Calculated properties

| formula | symmetry | system | method | remark | result | lab value |
|---|---|---|---|---|---|---|
| GeHfO3 | Amm2 | at 3 GPa | PBE | - | volume 14.0 Å³/atom | - |
| antimony(III) telluride | - | freestanding sheet | r2SCAN+D3(BJ) | - | electron affinity χ 4.16 eV | - |
| YIn5N6 | P2/m | - | LAK | - | electron effective mass 0.12 m_0 | - |
| LaY2ScO6 | R3 | - | LDA | - | ΔEf -3.82 eV per atom | - |
| Ce2CuS4 | I4/mmm | - | PBEsol | - | ΔEf -1.42 eV per atom | - |
| Hf2ZrNbO8 | Pmm2 | under uniaxial strain of +1% in the [100] direction | PBEsol | - | ΔE vs. the undeformed cell 0.824 meV atom⁻¹; σ (uniaxial, tension positive) 2.659 GPa | - |
| γ-Si3N4 | Fd-3m | - | PBE0 | - | computed E_gap 5.51 eV | band gap = 5.05 eV (γ, spinel) |
| YScInN3 | P3m1 | under uniaxial strain of -3% in the [0001] direction | LDA | - | harmonic mean of the directional hole effective masses 0.586 m_0 | - |
| hexagonal GST-147 | - | applied [11-20]–[0001] shear of +6.75% | HSE06@PBE | doubtful: the step to a band edge, which was taken from another method's bands, may not hold here | computed smallest direct gap 0.201 eV | - |
| Ga5InN6 | R3 | - | LDA | - | electron effective mass 0.15 m_0 | - |
| SrZrN2 | R-3m | - | PET-OMat-S (machine-learned potential) | - | modulus of rigidity (Hill average) 102.8 GPa; Young's modulus E in the Hill approximation 249.5 GPa; c11 293.8 GPa; c12 80.57 GPa; c13 62.96 GPa; c33 306.1 GPa | - |
| InGaAs2 | P-4m2 | at the lattice parameters of InGaP2 | HSE06+D3(BJ) | - | computed smallest direct gap 1.211 eV | unstrained Ga0.5In0.5As (alloy, F-43m): band gap = 0.81 eV |